We ran PET-OMat-S (machine-learned potential) on BAlAsN in P3m1 and found that its elastic constant C44 is 65.42 GPa, its Poisson's ratio (Hill average) is 0.217, its longitudinal speed of sound in a polycrystal is 7.985 km/s, its transverse speed of sound in a polycrystal is 4.798 km/s and its elastic Debye temperature is 677.5 K.

When Na4H3F in Pm-3m is calculated with DFT (r2SCAN), the calculated band gap is 4.5 eV.

We ran DFT-PBEsol on Pb3Si5 in Amm2 and found that its density of states within about 0.2 eV of the Fermi level is 0.242 states/eV per atom.

Measurements on Si0.5Ge0.5 (alloy, amorphous) find an optical gap of 1.45 eV (film, hydrogenated a-Si,Ge:H, about 50 at.% Ge, glow discharge, Tauc plot). We ran GW (G0W0@PBEsol) on wurtzite SiGe (at 2 gigapascals) and found that its calculated band gap is 0.8 eV.

We ran DFT (r2SCAN) on ZrN in P63/mmc ((0001) biaxial strain, ε∥ = +1.6%, ε⊥ = 0) (remark: doubtful) and found that its mean Fermi velocity is 4.579 10⁵ m/s.

When W3SnS4Te4 in P3m1 is calculated with r2SCAN+D3(BJ), the density is 7.968 g/cm³, the mean distance to the nearest neighbour is 2.598 Å, the lattice constant a is 3.376 Å, the lattice constant c is 27.63 Å and the mean distance from the Sn site to its 6 nearest neighbours is 2.953 Å.

When LiAl in Fd-3m (on the lattice of LiIn) is calculated with DFT (r2SCAN), the density of states within about 0.2 eV of the Fermi level is 0.178 states/eV per atom and the mean Fermi velocity is 5.669 10⁵ m/s.

We ran DFT (LDA) on a sheet of Pb2SSe (+2% uniaxial strain along a shortest lattice vector) (remark: doubtful) and found that its ionization energy is 4.6 eV.